First-principles data

1. alpha-Al₂O₃ (space group R3̄c), Os_Al, charge +3, spin 1, about C1 symmetry, nucleus: Al with 6 O at 1.78 to 2.17 Å, 2.92 Å from the atom with the most spin: DD-PBE0 on HSE06 geometries (remark: the isotropic part lacks core polarization) isotropic ²⁷Al HFCC 5.79 MHz, ²⁷Al anisotropic hyperfine constant b (A∥ = a + 2b) 1.11 MHz
2. AlN, Mg_Al–V_N pair, charge +1, spin 1/2, about Cs symmetry, nucleus: Al with 3 N at 1.82 to 1.83 Å, 3.6 Å from the atom with the most spin: hybrid DFT (HSE06) (remark: the isotropic part lacks core polarization) isotropic ²⁷Al HFCC -7.35 MHz, ²⁷Al anisotropic hyperfine constant b (A∥ = a + 2b) 4.15 MHz